DFT results

PBEsol+SOC gives HfFe2Ni3 (Imm2) a magnetization M of 0.91 μ_B/atom.